First-principles data

| Crystal | Space group | Case | Theory | Result |
|---|---|---|---|---|
| Ba2TaO4 | I4/mmm | under uniaxial strain of -1.6% in the [001] direction | DFT-r2SCAN | mean atomic volume 15.9 Å³/atom |
| silicon ditelluride | Pa-3 | ε = +1.6% along [111], all other strain components zero | PET-OMAD-S (machine-learned potential) | E_strained − E_unstrained 1.027 meV per atom; tension-positive uniaxial stress 0.754 GPa |